Simulation summary

HISS run on O2 interstitial in amorphous InGaZnO4 with a low mass density of 5.24 g cm⁻³, next to a void, where at charge 0 it settles as molecular O2 in the triplet state, both O atoms lacking bonds to metal cations (remark: a learned potential made the glass; not checked against measurements, and a related check on crystals missed; one site in one model; includes a lasting rearrangement of the glass) finished: effective electron–electron correlation energy U = 0.42 eV